First-principles data

According to ωB97M-V//ωB97X-D3(BJ), gaseous IrO4 (name: iridium tetroxide) (remark: not checked against measurements; unsure, as CCSD(T) disagrees) has an adiabatic ionization energy of 10.36 eV, a vertical electron affinity of 3.41 eV, an adiabatic electron affinity of 3.67 eV and an anion vertical detachment energy of 3.96 eV.

At the ωB97M-V//ωB97X-D3(BJ) level, gaseous ClO3 (name: chlorine trioxide) shows a change in the cation's energy on relaxing from the neutral's geometry of -1.14 eV and a change in the anion's energy on relaxing from the neutral's geometry of -0.69 eV.

According to rev-vdW-DF2//r2SCAN+rVV10, the reaction [C2H3O2]* + Hf(NMe2)4 → NMe2* + [C2H3O2]Hf(NMe2)3* (Hf(NMe2)4 = tetrakis(dimethylamido)hafnium) at a full inhibitor layer of acetic acid (bound by AcOH + OH* → C2H3O2* + H2O; 5.4 per nm²), less one molecule per cell, on amorphous Al2O3 surface bearing 7.2 OH groups per nm² (1.11 nm² periodic slab model) (remark: not checked against measurements; in the adsorbed product the ligand only bridges to the surface; one patch of a glass that a learned potential made; the reference layer relaxed to a lower form; the slab has a lower form) has a reaction energy (from the separated reactants to the adsorbed products) of -0.49 eV.

According to r²SCAN, Al on C's site in C in Fd-3m (net spin 1 μB at charge 0 and 0 μB at charge -1) (remark: the carrier changes its orbital on the way; such barriers missed their lab check, and real ones can be far lower) has a Marcus capture barrier (hole capture at charge -1) of 0.90 eV.

According to PBEsol on HSE06 geometries, a cobalt interstitial defect in monoclinic HfO2 in No. 14 (charge +2, spin 1/2, about Ci symmetry, nucleus: O with 1 Co at 1.87 Å and 3 Hf at 2.14 to 2.19 Å, 1.87 Å from the atom with the most spin, mean of 2 alike) has an isotropic ¹⁷O hyperfine coupling a of -1.60 MHz, an axial ¹⁷O hyperfine coupling b (A∥ = a + 2b) of -3.38 MHz, a quadrupole coupling eQVzz/h of ¹⁷O of -3.98 MHz and a net spin on the atom (in its Voronoi cell) of 0.003 electrons.

At the GGA-PBEsol level, a rutile cell of 8 TiO2 formula units with 2 Ti replaced with Al and 1 O atom removed (lowest arrangement found, (110) film strained 50% of the way to the lattice of SnO2, space group P1, the ideal rutile cell's axes a ≤ b, single domain at 0 K and fixed strain) (remark: the same calculation in r2SCAN+rVV10 missed its lab check; functionals disagree on whether it's polar; the cell is polar, so this may be a frozen ferroelectric's response; its symmetry isn't settled; undoped rutile TiO2 comes out much too soft) shows a mean static permittivity of 140, a static permittivity normal to the film of 48.3, a static permittivity along a of 176, a static permittivity along b of 208 and a static permittivity along c of 35.2.

At the ωB97M-V/C-PCM//B3LYP-D4 level, the aqueous-phase F⁻ attack that cleaves the Si–N bond of the SiN_x model cluster Si(OH)3-N(SiH3)2 (associative pathway, 3 additional explicit waters, etchant concentration 1 mol/L) (remark: this method missed its lab check; in ωB97M-V/SMD it lies below a neighboring minimum, so is no barrier from that side) shows a Gibbs energy of the third transition state relative to the separated reactants (Si-N breaks and H transfer, 25 °C) of 70.2 kJ/mol.

At the r2SCAN+rVV10 level, layered hexagonal (held flat) GaN with Gd on 50% of the cation sites (stress-free, one quasi-random Ga24Gd24N48 cell) shows a mean Bader charge of Ga of 1.57 e, a mean Bader charge of Gd of 1.89 e and a mean Bader charge of N of -1.73 e.

According to optB88-vdW//r2SCAN+rVV10, the reaction O-H* + MoCp2H2 → O-MoH(C5H5)2* + H2 (MoCp2H2 = bis(cyclopentadienyl)dihydridomolybdenum) on methyl-functionalized amorphous SiO2 (model of SiOCH) with 2.8 Si-CH3/nm² and 1.4 OH/nm² (1.45 nm² periodic slab model) (remark: not checked against measurements; one patch of a glass that a learned potential made; the slab may have a lower form) has a reaction energy (from the separated reactants to the adsorbed products) of -0.93 eV, a reaction energy (from the separated reactants to the separated products) of -0.82 eV and a desorption energy of the gaseous product of 0.11 eV.

According to rev-vdW-DF2//r2SCAN+rVV10, (cyclopentadienyl)tris(dimethylamido)hafnium adsorbed on a full inhibitor layer of acetylacetone (enol) (bound by Hacac → C5H7O2* + ½ H2; 2.7 per nm²), less one molecule per cell, on clean tungsten (110) surface (1.48 nm² periodic slab model) (remark: not checked against measurements) has a molecular adsorption energy (negative if bound) of -1.84 eV.

At the HSE06 (partly with r2SCAN force constants) + T-matrix and Boltzmann transport level, an yttrium substitutional on silicon in 4H-SiC in No. 186 (4H phase, silicon k position, q = -1, 1×10²⁶ defects/m³, orientation-averaged, no scattering by free electrons or holes) (remark: the same calculation in r2SCAN missed its lab check on dopants that give free carriers; the defect's scattering is probably a little low; from a small supercell, whose images affect the defect strongly) shows a lattice thermal conductivity at 300 K (with only the defect's force-constant change) of 206 W/(m K).

At the GGA-PBEsol level, H at the (11-22)[1-100] symmetric tilt grain boundary in hcp Ru (one solute atom per 0.95 nm²) (remark: only its sign in r2SCAN was checked against measurements) shows a Rice-Wang change in the work of separation per solute atom (negative if embrittling) (solute at its most stable site on either fracture surface) of -0.78 eV.

At the LAK on r2SCAN geometries level, a Zn atom (bonded to 4 O; 3.31 Å from the defect) at interstitial H (charge -1; as H on metal; nearest metals Zn at 1.7 Å, Zn at 1.8 Å, Ga at 2.5 Å, Zn at 3.1 Å and Ga at 3.3 Å) in amorphous Ga-Zn oxide (Ga:Zn = 1:1) (remark: such values missed their lab check; a learned potential made the glass; usually not the lowest form at this charge) shows a quadrupole coupling C_Q of ⁶⁷Zn of -25.7 MHz.

According to transition-state theory on r2SCAN+rVV10 (no better than guessing on published processes), the initial uptake of MoOF4 after the inhibitor acetic acid (100 Pa; a full layer wherever it stays) on clean W(110) vs. a-Si3N4, σ(NH2) = 4.3 nm⁻², σ(NH) = 4.3 nm⁻² (P_prec = 10 Pa) (remark: this method missed its lab check on sticking probabilities; first steps on ideal surfaces, not a film's selectivity; one patch of a glass that a learned potential made; the limits are for a further step that takes 1 s or no time; the slab has a lower form; this approach missed its lab check on selectivity; uptake on Si3N4 is rough; uptake on W(110) is rough) has a lower limit of log10 of the uptake rate on W(110) over that on Si3N4 (250 °C) of -7.6 and a upper limit of log10 of the uptake rate on W(110) over that on Si3N4 (250 °C) of 3.9.

At the r²SCAN level, an O atom (bonded to 4 Zn; 2.85 Å from the defect) at an O vacancy holding one H (charge -1; as H on metal; the missing O was bonded to 2 Ga and 1 Zn; nearest metals Zn at 1.6 Å, Ga at 1.8 Å, Zn at 3.0 Å, Ga at 3.2 Å and Zn at 3.3 Å) in amorphous Ga-Zn-O with Ga:Zn = 1:2 (remark: such values missed their lab check; a learned potential made the glass; metals trap two of the electrons, and in HSE06 such forms are almost never as stable as charge +1) shows a quadrupole coupling C_Q of ¹⁷O of -2.01 MHz and a field-gradient asymmetry η of 0.45.

At the a collision-limit estimate on CCSD(T)//PBE0-D3(BJ) level, the gas-phase reaction PEtCl2 → PCl2 + Et (remark: not checked against measurements) shows a log10 of an upper bound on the high-pressure rate constant in s⁻¹ (200 °C) of -11.6, a log10 of an upper bound on the high-pressure rate constant in s⁻¹ (300 °C) of -6.1 and a log10 of an upper bound on the high-pressure rate constant in s⁻¹ (400 °C) of -2.3.

At the r2SCAN+rVV10 level, O-covered Al(111) at a coverage of 1.2 O atoms/nm², starting from the clean surface (in-plane supercell area: 0.83 nm2) (remark: from a provisional projection) shows a mean ICOHP of the intact back bonds to Al before the modification (surface Al bonded to 1 O of the added atoms) of -1.97 eV and a mean ICOHP of the intact back bonds to Al after the modification (surface Al bonded to 1 O of the added atoms) of -1.69 eV.

At the r2SCAN+rVV10 level, (1,3-cyclohexadiene)(p-cymene)ruthenium adsorbed on Si(100)-(2×1):H with one H per dimer atom (1.18 nm² periodic slab model) (remark: crowded by its periodic images) shows a shortest distance from the molecule's H to the surface's H of 2.16 Å.

At the r2SCAN on HSE06 geometries level, the fluorine-fluorine pair (F(i)–F(O)) in InGaZnO4 in No. 10 (Ga and Zn ordered in rows, charge +1, spin 1/2, on the O site with 2 Ga and 2 Zn at a mean 1.99 Å, about C1 symmetry, nucleus: O with 1 Ga at 1.81 Å and 2 Zn at 2.11 to 2.13 Å, with the most spin) shows a quadrupole coupling eQVzz/h of ¹⁷O of -6.05 MHz and a net spin on the atom (in its Voronoi cell) of 0.451 electrons.

According to PBEsol on rescaled r2SCAN geometries, a free-standing 1.63 nm diameter [110] nanowire of CoSi2 in Fm-3m (63 atoms per repeat, as Co21Si42, 300 K, current along the wire) (remark: not checked against measurements; the k-mesh may miscount a channel) has a ballistic conductance (Fermi level shifted by -0.2 eV) of 17.2 G₀, a ballistic conductance (Fermi level shifted by -0.1 eV) of 15.9 G₀, a ballistic conductance (Fermi level shifted by +0.1 eV) of 16.8 G₀ and a ballistic conductance (Fermi level shifted by +0.2 eV) of 16.8 G₀.

According to ωB97M-V//ωB97X-D3(BJ), the reaction HNSi⁺(g) → NH⁺(g) + Si(g) (parent molecule: iminosilylene) (remark: not checked against measurements; a ground state's spin is unsure) has a dissociation energy at 0 K of 10.01 eV.

At the scalar-relativistic CCSD(T) level, an isolated system of one neutral copper atom and one neutral cadmium atom (lowest-lying state found, measured from the free-atom dissociation limit) (remark: not checked against measurements) shows an interaction energy (0.8 Å apart) of 385.8 eV, an interaction energy (0.9 Å apart) of 243.4 eV, an interaction energy (1 Å apart) of 156.0 eV, an interaction energy (1.1 Å apart) of 100.6 eV, an interaction energy (1.2 Å apart) of 64.20 eV and an interaction energy (1.3 Å apart) of 40.60 eV.

At the ωB97M(2)//PBE0-D3(BJ) level, the gas-phase reaction GaH2(NiPr2) → GaH2(NHiPr) + propene (remark: not checked against measurements) shows a reaction enthalpy at 298 K of 66.4 kJ/mol.

At the optB88-vdW//rev-vdW-DF2 level, the reaction Al(N(CH3)2)2Br* → Al(N(CH3)2)2* + Br* on Al/Sc-terminated Al3Sc(111) (remark: the same calculation in rev-vdW-DF2 missed its lab check) shows an activation barrier from the adsorbed reactant of 0.30 eV and an energy of the transition state relative to the gas-phase reactant of -1.95 eV.